Calculated properties

1. Mo2Ru3 (P3m1, no. 156): PET-OMAD-S (machine-learned potential) volume per atom 14.1 Å^3/atom
2. ordered Mg0.2Zn0.8Se0.4Te0.6 (R3m, no. 160): MACE-MPA-0 (machine-learned potential) volume per atom 28.3 Å^3/atom